Computed values

We ran r²SCAN on CuAl₅ (P4/mmm, no. 123) and found that its imaginary part of the interband dielectric function at 0.5 eV is 214, its imaginary part of the interband dielectric function at 0.75 eV is 85, its imaginary part of the interband dielectric function at 1 eV is 38, its imaginary part of the interband dielectric function at 1.25 eV is 30, its imaginary part of the interband dielectric function at 1.5 eV is 24 and its imaginary part of the interband dielectric function at 2 eV is 37.

We ran r²SCAN on CuAu3In (Pmmn) and found that its imaginary part of the interband dielectric function at 3 eV is 8.3 and its imaginary part of the interband dielectric function at 5 eV is 4.7.

We ran r²SCAN on Sr2Ni3CuSi2 (P3m1) and found that its imaginary part of the interband dielectric function at 3 eV is 6.4 and its imaginary part of the interband dielectric function at 5 eV is 4.3.

We ran r²SCAN on Pd₈Ga₂Si (C2/m, no. 12) and found that its imaginary part of the interband dielectric function at 3 eV is 11 and its imaginary part of the interband dielectric function at 5 eV is 6.0.

We ran r²SCAN on CaSc₃Al₈ (P3m1, no. 156) and found that its imaginary part of the interband dielectric function at 0.5 eV is 89, its imaginary part of the interband dielectric function at 0.75 eV is 46, its imaginary part of the interband dielectric function at 1 eV is 32, its imaginary part of the interband dielectric function at 1.25 eV is 22, its imaginary part of the interband dielectric function at 1.5 eV is 23 and its imaginary part of the interband dielectric function at 2 eV is 24.

When Pt2BiTe (P-3m1) is calculated with r2SCAN+rVV10, the imaginary part of the interband dielectric function at 3 eV is 13 and the imaginary part of the interband dielectric function at 5 eV is 7.7.

We ran r²SCAN on Sr₂AgGa₃Sn₄ (P4̄m2, no. 115) and found that its imaginary part of the interband dielectric function at 3 eV is 18 and its imaginary part of the interband dielectric function at 5 eV is 4.7.

When BaNiCuSi (P-3m1) is calculated with r²SCAN, the imaginary part of the interband dielectric function at 0.5 eV is 23, the imaginary part of the interband dielectric function at 0.75 eV is 17, the imaginary part of the interband dielectric function at 1 eV is 21, the imaginary part of the interband dielectric function at 1.25 eV is 15, the imaginary part of the interband dielectric function at 1.5 eV is 16 and the imaginary part of the interband dielectric function at 2 eV is 11.